DFT results

reaction MoCp2* → Mo(cyclo[CCHCHCHCH])(Cp)* + H* on Si-terminated tetragonal MoSi2(112) by rev-vdW-DF2 (remark: this method missed its lab check; the barrier may be too low, as DFT didn't follow the whole path) => energy barrier for the surface reaction from the adsorbed initial state 1.37 eV
amorphous Ga-Zn oxide (Ga:Zn = 1:1), Zn atom (bonded to 4 O; 3.69 Å from the defect) at an O vacancy holding one H (charge +1; as H on metal; the missing O was bonded to 2 Ga and 2 Zn; nearest metals Zn at 1.6 Å, Zn at 1.9 Å, Ga at 3.1 Å, Zn at 3.1 Å and Ga at 3.2 Å) by LAK on r2SCAN geometries (remark: such values missed their lab check; a learned potential made the glass; includes a lasting rearrangement of the glass) => QCC C_Q for Zn-67 -16.1 MHz
Br loss from SiH₂FBr⁺ to give SiH₂F⁺ in the gas phase by ωB97M-V//ωB97X-D3(BJ) (remark: not checked against measurements) => ΔE of dissociation at 0 K 1.30 eV
gas-phase reaction [Cu(NMe2)]2 → 2 Cu(NMe2) by ωB97M-V//PBE0-D3(BJ) (remark: not checked against measurements) => enthalpy of dissociation at 298 K 246.4 kJ/mol, reaction free energy at 298 K and 1 bar 188 kJ/mol, reaction free energy at 500 K and 1 bar 147 kJ/mol, reaction free energy at 700 K and 1 bar 107 kJ/mol
α-cristobalite SiO₂(101) slab with single (Q3) silanols at a coverage of 4.9 nm⁻², C atom (in a molecule with no bond to the surface; bonded to H, O and 2 C) of intact adsorbed iPrOH, 0.61 nm⁻² coverage by PBEsol ΔSCF on r2SCAN+rVV10 geometries (remark: its lab check passed, but had no case like this) => C 1s BE (vs. E_vac of the adsorbate-free surface, one-point calibration to experiment) 292.53 eV
rock-salt MgO, (001) film at 0% biaxial strain, space group Fm-3m, pseudocubic axes a ≤ b, single domain at 0 K and fixed strain by DFT (PBEsol) (remark: not checked against measurements; r2SCAN+rVV10 misses the rise in permittivity seen in real (Be,Mg)O films) => mean static dielectric constant ε_0 10.1, out-of-plane static dielectric constant 10.1, static dielectric tensor component ε_aa 10.1, b-axis static k value 10.1, static dielectric tensor component ε_cc 10.1
amorphous In-Ga oxide (In:Ga = 1:2), In atom (bonded to 6 O at 2.11 to 2.38 Å), defect-free, quenched sample 2 by DFT (r2SCAN) (remark: such values missed their lab check, which had only other elements; a learned potential made the glass; the sign means little, as η is near 1) => nuclear quadrupole interaction constant C_Q(¹¹⁵In) 166 MHz, quadrupolar asymmetry 0.99
gaseous Bi(OMe), name: methoxobismuth by ωB97X-D3(BJ) => zero-point energy E_ZP 1.112 eV, lowest harmonic vibrational frequency 102 1/cm, highest harmonic vibrational frequency 3098 1/cm
Ru interstitial in a-GeSe₂, q = 0, mean over supercells by DFT (r2SCAN) (remark: not checked against measurements; a learned potential made the glass; a saddle is unconfirmed; the guest binds to a flaw of the glass in some cells; an electronic state is unsure; a lower path may be missing) => overall barrier to travel 10 Å from the most stable position 3.20 eV
gas-phase reaction SiI3OC(CH3)(CHC(CH3)(O)) → CH3C(O)CHCCH2 + SiI3OH by ωB97M(2)//PBE0-D3(BJ) (remark: the same calculation in ωB97M-V missed its lab check on main-group barriers) => activation enthalpy at 298 K (one step) 307.7 kJ/mol
Ge adatom defect in free-standing monolayer MoS₂ (2H phase) by hybrid DFT (HSE06) (remark: such sites, shapes and spins missed their lab check) => vertical distance of Ge above the outermost atomic plane, charge +1 1.89 Å, Ge Bader charge, charge state +1 0.72 e, μ_spin, net, at charge 0 2 μB, nearest-neighbor distance of the Ge atom (to S) in the 0 charge state 2.30 Å, vertical distance of Ge above the outermost atomic plane, charge 0 2.30 Å, Ge Bader charge, charge state 0 0.32 e
isolated system of one neutral tin atom and one neutral mercury atom, lowest electronic state found, unrestricted calculation by scalar-relativistic r2SCAN => number of excess majority-spin electrons at a distance of 1.5 Å 2, number of excess majority-spin electrons at a distance of 1.6 Å 2, number of excess majority-spin electrons at a distance of 1.8 Å 2, number of excess majority-spin electrons at a distance of 2 Å 2, number of excess majority-spin electrons at a distance of 2.2 Å 2, number of excess majority-spin electrons at a distance of 2.4 Å 2
perovskite SrTiO₃ with 3 Sr replaced by Ba in a supercell of 4 formula units, lowest arrangement found, (001) film clamped to the lattice of LaNiO3, space group P4mm, pseudocubic axes a ≤ b by PBEsol on r2SCAN+rVV10 geometries (remark: this method missed its lab check; for one orientation of the dopants) => ion-clamped dielectric constant in the a direction 5.98, ε_∞ (E ∥ b) 5.98, optical dielectric constant along the c axis 4.99
a parallel bilayer of PtSe2 on HfS2 in AbC AbC stacking, sites lettered from the bottom, anions in capitals, strained to a common lattice by optB86b-vdW (remark: not checked against measurements) => potential step (top vacuum minus bottom vacuum) -32.5 mV, interlayer shear mode frequency in the rigid-layer approximation 16.5 1/cm, rigid-layer LBM frequency 27.9 1/cm
gas-phase protolytic ligand exchange between TiF₄ and (CH₃)₃CNH₂ forming Ti((CH₃)₃CNH)F₃ and HF by ωB97X-D3(BJ) => Ti-N bond length in the first product (bond formed by the reaction) 1.84 Å, Mayer bond order (MBO) of the newly formed Ti–N bond in the first product 1.15, partial atomic charge (Hirshfeld) on Ti in product 1 0.70 e, r_H–F (new bond in product 2) 0.93 Å, Mayer bond order (MBO) of the newly formed H–F bond in the second product 0.97
Ta((CH3)3CN)(NH2) adsorbed on N-terminated ε-TaN(10-11) by optB88-vdW//rev-vdW-DF2 (remark: the same calculation in rev-vdW-DF2 missed its lab check) => formation energy w.r.t. Ta(s) + CH₄(g) + NH₃(g) + H₂(g) -0.53 eV
wurtzite Ga₀.₇₅Sc₀.₂₅N with 8.33% Y on the cation sublattice, no applied stress, one quasirandom Ga₃₂Sc₁₂Y₄N₄₈ supercell, single-domain homogeneous reversal by way of the h-BN-type structure by DFT (PBEsol) => spontaneous polarization P_s (half the switched charge along c) 113.0 μC cm⁻²
amorphous InGaZnO4, O atom (bonded to 2 In, 1 Ga and 1 Zn; 2.53 Å from the defect) at interstitial H (charge -1; as H on metal; nearest metals Ga at 1.6 Å, Zn at 2.0 Å, Ga at 2.8 Å, In at 3.0 Å and Ga at 3.3 Å) by DFT (r2SCAN) (remark: such values missed their lab check; a learned potential made the glass; usually not the lowest form at this charge; includes a lasting rearrangement of the glass; the sign means little, as η is near 1) => oxygen-17 quadrupolar coupling C_Q 2.44 MHz, quadrupolar asymmetry 0.96
clean (1̄11)-oriented monoclinic HfO₂ surface, surface O atom (bonded to 3 Hf, and to Hf of the adsorbate; 0.4 Å below the adsorbate-free surface's top heavy atom; one of 2 alike) beside the adsorbed product of the step HfCp(NMe2)3 → Hf(C5H5)(NMe2)2* + NMe2*, 0.76 nm⁻² coverage by PBEsol ΔSCF on r2SCAN+rVV10 geometries (remark: its lab check passed, but had no case like this; the product may have lower forms) => O 1s BE (vs. E_vac of the adsorbate-free surface, one-point calibration to experiment) 535.65 eV, XPS chemical shift of O 1s from the substrate component 0.00 eV
TiCl₃I···AlClI₂ product complex formed by gas-phase ligand exchange between TiCl₄ and AlI₃, S = 0 by ωB97M-V//ωB97X-D3(BJ) (remark: not checked against measurements) => ΔH(298 K) relative to separated reactants -48.2 kJ/mol
Al,Ge-codoped polar orthorhombic (Pca2_1) ZrO₂ with Al on 6.25% and Ge on 3.12% of the cation sites and compensating vacancies on 1.56% of the O sites, stress-free, Zr₂₉Al₂GeO₆₃ SQS supercell, one configuration by DFT (PBEsol) (remark: not checked against measurements; the polar phase is strongly distorted) => direction-averaged optical permittivity 5.35
chlorine abstraction from adsorbed Al(CH₃CH(CH₂)CH₃)2Cl by the aluminum/rhodium-terminated (110) face of RhAl to leave Al(CH₃CH(CH₂)CH₃)2 and Cl on the surface by rev-vdW-DF2 => Al-Cl bond length in the transition state (breaking bond) 3.22 Å, TS imaginary mode frequency with a frozen slab (absolute value) 13 1/cm, net Bader charge of the adsorbate at the transition state -0.08 e, ΔZPE‡ (forward) 0.02 eV
hydroxylated α-Al2O3(0001), with 15.3 bridging OH per nm², Cl atom (no bond to the surface; accepting 3 H bonds from O) of reacted HCl (split into Cl (with no bond to the surface) and H (on O)), coverage 0.73 per nm² by r2SCAN on r2SCAN+rVV10 geometries (remark: other products may be lower) => Bader atomic charge q(Cl) in the electronic ground state -0.75 e, Bader atomic charge q(Cl) in the core-hole final state, hole charge counted 0.06 e, Bader electrons gained by the adsorbate upon core-hole creation (overestimates the charge transfer) 0.19
freestanding anatase-phase (I41/amd) TiO₂ nanosheet with (001) faces and 10 cation layers, without adsorbed species by one-shot HSE06 on r2SCAN+rVV10 orbitals and geometries (remark: not checked against measurements; one-shot gaps come out too wide in this compound; the k-mesh can miss a band edge) => EA (bulk band edge, mean of both faces) 3.87 eV
ZrO₂:Y,F (antipolar Pbca, Y = 6.25% of cations, F = 3.12% of anions), stress-free, Zr₃₀Y₂O₆₂F₂ SQS supercell, one configuration by DFT-LDA (remark: not checked against measurements) => energy referenced to the polar Pca21 structure -11.1 meV per formula unit
amorphous-phase In₂O₃, In atom (bonded to 6 O; 3.66 Å from the defect) at interstitial H (charge +1; as a hydroxyl; nearest metals In at 2.5 Å, In at 2.6 Å, In at 2.7 Å, In at 2.8 Å and In at 3.0 Å) by LAK on r2SCAN geometries (remark: such values missed their lab check, which had only other elements; a learned potential made the glass; the sign means little, as η is near 1) => nuclear quadrupole interaction constant C_Q(¹¹⁵In) -158 MHz
unsupported 5-cation-layer slab model of the (111) surface of cubic fluorite CeO₂ (Fm-3m), 5 H₂O(ads) per side per cell, cell area 51 Å² by one-shot HSE06 on r2SCAN+rVV10 orbitals and geometries (remark: the same calculation in r2SCAN+rVV10 missed its lab check) => surface energy (mean of both faces, relative to the crystal and free H2O at 0 K) -0.18 J m⁻², average adsorption energy E_ads per H₂O molecule, referenced to the clean slab (negative if favourable) -0.626 eV
orthorhombic RhSi (Pnma, no. 62), vacancy-mediated Si self-diffusion jump, migration path of 3.71 Å, initial-to-final site vector (-0.5, 0, -0.39) in crystal coordinates by DFT (r2SCAN) (remark: not checked against measurements) => migration barrier 2.73 eV
asymmetric CSL boundary of fcc Cu with an F interstitial, Σ75, 52.2°, (3 4̄ 0)/(2 1̄1 10), 62 sites prescreened with a machine-learned potential, this one at rank 33 from the most stable, 1.04 solute atoms per square nanometre by DFT (r2SCAN) (remark: not checked against measurements; the solute changed the boundary's structure) => segregation energy vs. lowest-energy bulk site in Cu (E_seg < 0: bound) -0.65 eV
gaseous TaCl3(OtBu)⁻, singlet, anion of: (tert-butoxo)trichlorotantalum by B2GP-PLYP-D3(BJ)//ωB97X-D3(BJ) => singlet–triplet electronic energy gap (E_T − E_S) 0.22 eV
Mo(110) with an adatom, reaction Mo* + 5 CO(g) → Mo(CO)5(g) at the added Mo atom (originally bonded to 4 Mo), 1.75 nm² cell by r2SCAN+rVV10 (remark: not checked against measurements) => overall reaction energy per atom removed -4.35 eV
polar orthorhombic (Pca21) ZrO2 with Sr on 3.12% of the cation sites and compensating vacancies on 1.56% of the O sites, (001) film at +1% biaxial strain, one quasi-random Zr31SrO63 cell, uniform polarization reversal through the tetragonal structure by HSE06 on r2SCAN+rVV10 geometries (remark: the tetragonal structure is distorted) => calculated band gap (at the transition state) 5.37 eV